Simulation summary

Q: What does LDA on r2SCAN+rVV10 geometries give for the Rh(111)/wz-Al0.86Sc0.14N(0001)/Rh(111) heterostructure under short-circuit conditions (8 cation monolayers, chemically ordered with zigzag rows of the minor cation, single-domain state, abrupt contacts to fcc Rh strained onto the film) (remark: not checked against measurements)?
A: The out-of-plane electric field in the film (negative if it opposes the polarization) is 0.5 MV/cm.